Simulation summary

Task: estimate the DFT (PBE) result for ZnTiCO (No. 160) (ε_biax = +0.5% in the (10-10) plane) (remark: without LO-TO splitting).
Answer: top optical phonon 705 cm⁻¹

Task: estimate the PET-MAD-S 1.6 (machine-learned potential) result for GeScGaTe4 (No. 119) (remark: without LO-TO splitting).
Answer: top optical phonon 219 cm⁻¹

Task: estimate the DFT (PBE) result for In2ZrN2S2 (No. 187) (remark: without LO-TO splitting).
Answer: top optical phonon 582 cm⁻¹

Task: estimate the MACE-MPA-0 (machine-learned potential) result for TaNbMo2Co8 (P3m1) (remark: without LO-TO splitting).
Answer: top optical phonon 327 cm⁻¹

Q: What does MACE-MPA-0 (machine-learned potential) give for InGaPSb (R3m) (+1.5% biaxial strain in the (0001) plane, other dimensions held) (remark: without LO-TO splitting)?
A: The top optical phonon is 309 cm⁻¹.

Task: estimate the PBE+D3(BJ) result for TaMoS4 (No. 187) (ε_biax = +0.5% in the (0001) plane) (remark: without LO-TO splitting).
Answer: top optical phonon 444 cm⁻¹

Q: What does SevenNet-l3i5 (machine-learned potential) give for Zr3Ti3In2C2 (Pmmm) (remark: without LO-TO splitting)?
A: The top optical phonon is 546 cm⁻¹.

Task: estimate the MACE-MPA-0 (machine-learned potential) result for NiAs-type CrSb (P63/mmc) (at 5 GPa) (remark: without LO-TO splitting).
Answer: top optical phonon 229 cm⁻¹